Calculated properties

r²SCAN+rVV10 gives osmium diantimonide (010) covered by Gd2BiO2(001) (remark: this method failed a lab check: work of separation) a work of separation (WoS) of 2.06 J/m².
r²SCAN+rVV10 with HSE06 band edges predicts that P-3m1 TiSe2(0001) on Cc Cu2GeS3(010), fit 2 (remark: this method failed a lab check: a barrier's change between two metals on one substrate) has an E_c − E_F at the interface of 0.618 eV and an E_F − E_v at the interface of 0.612 eV.
r²SCAN+rVV10 predicts that magnesium fluoride (100) covered by potassium sulfate (001) has a work of separation (WoS) of 0.427 J/m², a minimum interfacial distance of 2.06 Å and a dipole-induced potential shift at the interface of -2.83 eV.
r²SCAN+rVV10 predicts that P4/nmm CaHBr(001) on F-43m ZnSe(110) has a work of separation (WoS) of 0.229 J/m², a minimum interfacial distance of 3.39 Å and a dipole-induced potential shift at the interface of -0.188 eV.
r²SCAN+rVV10 gives calcium molybdate (001) covered by niobium diantimonide (20-1) a minimum interfacial distance of 2.34 Å and a dipole-induced potential shift at the interface of 0.445 eV.
r²SCAN+rVV10 with HSE06 band edges gives Pm-3m FeCo(110) on Pnnm OsSb2(010) (remark: this method failed a lab check: a barrier's change between two metals on one substrate) an E_c − E_F at the interface of 0.0175 eV and an E_F − E_v at the interface of 0.867 eV.
r²SCAN+rVV10 with HSE06 band edges predicts that the AlInAs2(001) [zincblende (100)]/hexagonal molybdenum ditelluride (0001) heterojunction has a VBM of AlInAs2 relative to MoTe2 of 0.404 eV and a CBM of AlInAs2 relative to MoTe2 of 0.593 eV.
r²SCAN+rVV10 gives R-3 TiNb3O6(10-11) on I-42d CuInS2(110) a work of separation (WoS) of 0.943 J/m², a minimum interfacial distance of 2.15 Å and a dipole-induced potential shift at the interface of -1.00 eV.